Computed values

Q: What does r2SCAN+rVV10 give for one Ar atom in SnO$_{2}$ in the amorphous state (at one cell's bottleneck, in a ring of 5 Sn and 5 O atoms, centred 1.46 Å from the nearest atom of the undisturbed glass, closest contact Ar to O 2.46 Å) (remark: a learned potential made the glass; bonds of the glass change)?
A: The diffusion jump length λ is 3.1 Å, the maximum net displacement of a glass atom in the jump over the barrier is 1.2 Å, the diffusion barrier of that individual hop from its less stable site, with coarser settings is 0.52 eV and the E$_{m}$ of that single hop from its lower-energy site (coarser settings) is 1.77 eV.

Task: estimate the r2SCAN+rVV10 result for one H2 molecule in amorphous Na2Si2O5 (at one cell's bottleneck, in a ring of 2 Na, 5 Si and 7 O atoms, centred 1.1 Å from the nearest atom of the undisturbed glass, closest contact H to O 2.15 Å) (remark: a learned potential made the glass; bonds of the glass change; one of the path's saddles is unconfirmed, so the barrier may be too low).
Answer: diffusion jump length λ 2.9 Å, maximum net displacement of a glass atom in the jump over the barrier 0.2 Å, diffusion barrier of that individual hop from its less stable site, with coarser settings 0.13 eV and E$_{m}$ of that single hop from its lower-energy site (coarser settings) 0.27 eV

Task: estimate the r2SCAN+rVV10 result for one NO molecule in TiSi$_{2}$O$_{6}$ in the amorphous state (at one cell's bottleneck, in a ring of 3 Ti, 3 Si and 6 O atoms, centred 2.16 Å from the nearest atom of the undisturbed glass, closest contact N to O 2.32 Å) (remark: a learned potential made the glass; the search can miss sites where the gas takes an electron or reacts).
Answer: diffusion jump length λ 6.7 Å, maximum net displacement of a glass atom in the jump over the barrier 0.1 Å, diffusion barrier of that individual hop from its less stable site, with coarser settings 0.83 eV and E$_{m}$ of that single hop from its lower-energy site (coarser settings) 1.05 eV